DFT results

Crystal & System & Theory & Remark & Net spin moment (charge state 0) [μB] & Largest Hirshfeld spin of one atom, on C (charge state 0) [μB] \\
\hline
C_Si + H near the SiO2/4H-SiC interface on the (11-20) face & 6.8 Å into the 4H-SiC from interface 1 & HSE06 & one site in one model & 1 & 0.42 \\